compound	symmetry	case	theory	work function [eV]
tetragonal TaNb<sub>2</sub>Ge<sub>2</sub>(100) surface	P4/mbm, tetragonal	10.2 Å film	DFT (PBEsol)	4.33
rhombohedral ScIr<sub>2</sub>Ga<sub>4</sub>(0001) surface	R-3m, rhombohedral	20.7 Å film	hybrid DFT (HSE06)	3.97